Computed values

With r²SCAN shifted to the HSE06 gap, we obtain for CrAsTe [Pca21] a na(589 nm) of 5.08, a refractive index along the b axis at 589 nm of 4.94 and an index of refraction along c at a wavelength of 589 nm of 5.07.